Compound & Symmetry & Theory & Remark & ΔE$_{mix}$ vs. I4/m Ba$_{3}$ReO$_{6}$ and I4/m Sr$_{3}$ReO$_{6}$ [meV per atom] \\
\hline
Ba$_{2}$O$_{6}$ReSr & I4/m, tetragonal & DFT (PBEsol) & doubtful: the cell and its end members may not have kept one structure & -74.61 \\